Calculated properties

Formula, Symmetry, Case, Method, Remark, Result
PrBi2O4I, P4/mmm, at 600 kelvin, r2SCAN, -, κ_lat 2.4 W/m·K; phonon thermal conductivity of the isotopically pure crystal 2.4 W/m·K; κph with boundary scattering for 100 nm grains 2.1 W/m·K; phonon thermal diffusivity Dph 1.2 mm²/s; constant-volume volumetric heat capacity ρc_v 2.05 MJ/(m³ K); heat-capacity-weighted anharmonic phonon linewidth as a percentage of frequency 7.6
GdY15O24, C2, at 600 kelvin, r2SCAN, -, κ_lat 5.5 W/m·K; phonon thermal conductivity of the isotopically pure crystal 5.5 W/m·K; κph with boundary scattering for 100 nm grains 3.7 W/m·K; phonon thermal diffusivity Dph 2.1 mm²/s; constant-volume volumetric heat capacity ρc_v 2.61 MJ/(m³ K); heat-capacity-weighted anharmonic phonon linewidth as a percentage of frequency 3.0
CaPt3O6, Cmmm, at 600 K, r2SCAN, -, κ_lat 19 W/m·K; phonon thermal conductivity of the isotopically pure crystal 19 W/m·K; κph with boundary scattering for 100 nm grains 11 W/m·K; phonon thermal diffusivity Dph 5.8 mm²/s; constant-volume volumetric heat capacity ρc_v 3.20 MJ/(m³ K); heat-capacity-weighted anharmonic phonon linewidth as a percentage of frequency 1.3
CoSc2IrO8, Cmmm, at 600 K, r2SCAN+U, -, κ_lat (a axis) 4.9 W/m·K; b-axis lattice thermal conductivity 4.1 W/m·K; lattice part of the thermal conductivity along c 4.5 W/m·K
Zr(AsO4)F, C2/m, at 600 K, r2SCAN, -, κ_lat 2.6 W/m·K; phonon thermal conductivity of the isotopically pure crystal 2.6 W/m·K; κph with boundary scattering for 100 nm grains 2.3 W/m·K; phonon thermal diffusivity Dph 0.88 mm²/s; constant-volume volumetric heat capacity ρc_v 2.89 MJ/(m³ K); heat-capacity-weighted anharmonic phonon linewidth as a percentage of frequency 6.5
KCuS, Pnma, at 300 kelvin, r2SCAN+rVV10, -, κ_lat (a axis) 1.1 W/m·K; b-axis lattice thermal conductivity 2.7 W/m·K; lattice part of the thermal conductivity along c 1.2 W/m·K
MgInAlF6, P312, at 300 kelvin, r2SCAN, -, κ_lat 1.4 W/m·K; phonon thermal conductivity of the isotopically pure crystal 1.4 W/m·K; κph with boundary scattering for 100 nm grains 1.4 W/m·K; phonon thermal diffusivity Dph 0.62 mm²/s; constant-volume volumetric heat capacity ρc_v 2.23 MJ/(m³ K); heat-capacity-weighted anharmonic phonon linewidth as a percentage of frequency 5.5
RbPdAlF6, Pnma, at 300 K, r2SCAN, -, κ_lat 1.1 W/m·K; phonon thermal conductivity of the isotopically pure crystal 1.1 W/m·K; κph with boundary scattering for 100 nm grains 1.1 W/m·K; phonon thermal diffusivity Dph 0.46 mm²/s; constant-volume volumetric heat capacity ρc_v 2.38 MJ/(m³ K); heat-capacity-weighted anharmonic phonon linewidth as a percentage of frequency 5.7
SrZr(BO3)2, R-3, at 600 K, r2SCAN, -, κ_lat (a axis) 2.8 W/m·K; b-axis lattice thermal conductivity 2.8 W/m·K; lattice part of the thermal conductivity along c 1.8 W/m·K
Bi2In3S7, Cmc2_1, at 300 kelvin, r2SCAN+rVV10, "metallic, and in good metals electrons carry most of the heat; the lattice part leaves out scattering by electrons, so may be too high", κ_lat (a axis) 0.67 W/m·K; b-axis lattice thermal conductivity 0.88 W/m·K; lattice part of the thermal conductivity along c 0.83 W/m·K
Cu2InGaO4, P-3m1, at 300 kelvin, r2SCAN, -, κ_lat 14 W/m·K; phonon thermal conductivity of the isotopically pure crystal 14 W/m·K; κph with boundary scattering for 100 nm grains 7.7 W/m·K; phonon thermal diffusivity Dph 5.2 mm²/s; constant-volume volumetric heat capacity ρc_v 2.68 MJ/(m³ K); heat-capacity-weighted anharmonic phonon linewidth as a percentage of frequency 2.1
MgAuO2, Cmmm, at 600 kelvin, r2SCAN, -, κ_lat (a axis) 5.8 W/m·K; b-axis lattice thermal conductivity 5.8 W/m·K; lattice part of the thermal conductivity along c 8.1 W/m·K
ZnWN2, P6_3mc, at 300 kelvin, r2SCAN, -, κ_lat (a axis) 32 W/m·K; b-axis lattice thermal conductivity 32 W/m·K; lattice part of the thermal conductivity along c 12 W/m·K
Sr3LaRhO6, R-3c, at 300 kelvin, r2SCAN, -, κ_lat 3.6 W/m·K; phonon thermal conductivity of the isotopically pure crystal 3.6 W/m·K; κph with boundary scattering for 100 nm grains 2.8 W/m·K; phonon thermal diffusivity Dph 1.5 mm²/s; constant-volume volumetric heat capacity ρc_v 2.37 MJ/(m³ K); heat-capacity-weighted anharmonic phonon linewidth as a percentage of frequency 2.2
VSiF6, R-3, at 300 kelvin, r2SCAN+U, -, κ_lat (a axis) 7.9 W/m·K; b-axis lattice thermal conductivity 7.9 W/m·K; lattice part of the thermal conductivity along c 10 W/m·K
SrSiF, R-3m, at 300 kelvin, r2SCAN, -, κ_lat 8.3 W/m·K; phonon thermal conductivity of the isotopically pure crystal 8.4 W/m·K; κph with boundary scattering for 100 nm grains 5.0 W/m·K; phonon thermal diffusivity Dph 4.6 mm²/s; constant-volume volumetric heat capacity ρc_v 1.81 MJ/(m³ K); heat-capacity-weighted anharmonic phonon linewidth as a percentage of frequency 1.3
AgNiIrF6, P-31c, at 600 kelvin, r2SCAN+U, -, κ_lat (a axis) 1.4 W/m·K; b-axis lattice thermal conductivity 1.4 W/m·K; lattice part of the thermal conductivity along c 0.56 W/m·K
HfTaMoO6, P-31c, at 600 K, r2SCAN+U, -, κ_lat 5.4 W/m·K; phonon thermal conductivity of the isotopically pure crystal 5.5 W/m·K; κph with boundary scattering for 100 nm grains 3.7 W/m·K; phonon thermal diffusivity Dph 1.7 mm²/s; constant-volume volumetric heat capacity ρc_v 3.17 MJ/(m³ K); heat-capacity-weighted anharmonic phonon linewidth as a percentage of frequency 4.2
Mg6SeS5, C2/m, at 600 kelvin, r2SCAN, -, κ_lat (a axis) 3.3 W/m·K; b-axis lattice thermal conductivity 3.2 W/m·K; lattice part of the thermal conductivity along c 3.3 W/m·K
La2GaN3, C2/c, at 600 K, r2SCAN, -, κ_lat 1.6 W/m·K; phonon thermal conductivity of the isotopically pure crystal 1.6 W/m·K; κph with boundary scattering for 100 nm grains 1.4 W/m·K; phonon thermal diffusivity Dph 0.65 mm²/s; constant-volume volumetric heat capacity ρc_v 2.52 MJ/(m³ K); heat-capacity-weighted anharmonic phonon linewidth as a percentage of frequency 6.4
Rh2UO6, P4_2/mnm, at 300 kelvin, r2SCAN, -, κ_lat 22 W/m·K; phonon thermal conductivity of the isotopically pure crystal 22 W/m·K; κph with boundary scattering for 100 nm grains 12 W/m·K; phonon thermal diffusivity Dph 8.3 mm²/s; constant-volume volumetric heat capacity ρc_v 2.64 MJ/(m³ K); heat-capacity-weighted anharmonic phonon linewidth as a percentage of frequency 0.70
Na2Mo2O7 (sodium dimolybdate), Cmce, at 300 kelvin, r2SCAN, -, κ_lat 1.6 W/m·K; phonon thermal conductivity of the isotopically pure crystal 1.7 W/m·K; κph with boundary scattering for 100 nm grains 1.5 W/m·K; phonon thermal diffusivity Dph 0.74 mm²/s; constant-volume volumetric heat capacity ρc_v 2.22 MJ/(m³ K); heat-capacity-weighted anharmonic phonon linewidth as a percentage of frequency 4.1
Ca2MnGaS5, Cmc2_1, at 600 kelvin, r2SCAN, -, κ_lat 1.3 W/m·K; phonon thermal conductivity of the isotopically pure crystal 1.3 W/m·K; κph with boundary scattering for 100 nm grains 1.2 W/m·K; phonon thermal diffusivity Dph 0.69 mm²/s; constant-volume volumetric heat capacity ρc_v 1.94 MJ/(m³ K); heat-capacity-weighted anharmonic phonon linewidth as a percentage of frequency 4.7
MoSeS (molybdenum sulfide selenide), P-6m2, at 600 kelvin, r2SCAN+rVV10, -, κ_lat 23 W/m·K; phonon thermal conductivity of the isotopically pure crystal 24 W/m·K; κph with boundary scattering for 100 nm grains 13 W/m·K; phonon thermal diffusivity Dph 11 mm²/s; constant-volume volumetric heat capacity ρc_v 2.07 MJ/(m³ K); heat-capacity-weighted anharmonic phonon linewidth as a percentage of frequency 0.56